BrCl2Pu (space group Cc) | r2SCAN+rVV10 | calculated least direct gap: 0.87 eV | calculated band gap with spin-orbit coupling: 0.70 eV
C3Lu2Mo2 (space group C2/m) | r²SCAN | interband ε2 (0.5 eV): 35 | interband ε2 (0.75 eV): 33 | interband ε2 (1 eV): 26 | interband ε2 (1.25 eV): 23 | interband ε2 (1.5 eV): 22 | interband ε2 (2 eV): 15
Ga2LaMg4 (space group P42/mnm) | r²SCAN | electrons per atom (filled shells, Ga 4p): 3.4 | band centre from the Fermi level (filled shells, Ga 4p): -1.90 eV
BaCa3Se4 (space group P63/mmc) | r2SCAN+rVV10 shifted to the HSE06 gap | onset of direct absorption at 1 per μm: 3.53 eV | calculated onset above band gap: 0.84 eV | onset of direct absorption at 10 per μm: 3.62 eV | direct absorption at 589 nm: 0.00 per μm | efficiency of an ideal solar cell 0.5 μm thick by direct absorption: 0.8 %
NiSb3Zr5 (space group P63/mcm) | r²SCAN | electrons per atom (filled shells, Sb 5p): 3.6 | band centre from the Fermi level (filled shells, Sb 5p): -3.70 eV
BO8P2RbZn (space group P-1) | r²SCAN | bulk modulus: 35 GPa
Ag2In2S3Se (space group C2) | r2SCAN+rVV10 | field gradient Vzz (Ag): 4.01 ×10²¹ V/m² | field gradient's asymmetry (Ag): 0.53 | field gradient Vzz (In): 0.73 ×10²¹ V/m² | field gradient's asymmetry (In): 0.29 | quadrupole coupling size (In): 13.6 MHz | highest NQR line (In): 2.26 MHz
B2Ni3V2 (space group Cmmm) | r²SCAN | colour CIELAB (L*): 80 | colour CIELAB (a*): 1 | colour CIELAB (b*): 1 | colour CIELAB (C*): 1
Mg3Pd2Y2 (space group C2/m) | r²SCAN | absorption of a small sphere in water (400 to 700 nm): 29 μm²/μm³ | absorption of a small sphere in water (700 to 1350 nm): 4.8 μm²/μm³
Sr3Ag4Sb4 (space group Immm) | r2SCAN+rVV10 | absorption of a small sphere in water (400 to 700 nm): 8.5 μm²/μm³ | absorption of a small sphere in water (700 to 1350 nm): 3.5 μm²/μm³
InLa3S8Tl4 (space group R-3m) | r2SCAN+rVV10 | formation energy: -1.44 eV per atom
Ga5RhZr (space group P4/mmm) | r²SCAN | nearest neighbours (Rh–Ga): 2.51 Å | nearest neighbours (Ga–Ga): 2.74 Å | nearest neighbours (Zr–Ga): 2.88 Å